Simulation summary

crystal	system	method	remark	integrated IR absorption intensity per cell, polarised along the surface normal [km/mol]
α-cristobalite SiO2(101) with 4.9 single silanols per nm²	band of the rock of NH2 bonded to Hf and N (mixed with the twist of NH2 bonded to Hf and N; one mode per cell) at the reacting site after the step O-HfCl3* + N2H4 → O-HfCl2(NHNH2)* + HCl (earlier: HfCl4 binds at O-H and loses Cl as HCl), 1.6 nm² cell	DFT (PBEsol)	not checked against measurements; the product may have lower forms	1.2
Si(100)-(2×1), with one OH and one H on each dimer, and every OH on the same side of the row	band of the Si-O stretch of OH bonded to Si (2 modes per cell) at the reacting site before the step O-H* + HfCl4 → O-HfCl3* + HCl, 1.2 nm² cell	rev-vdW-DF2	not checked against measurements	110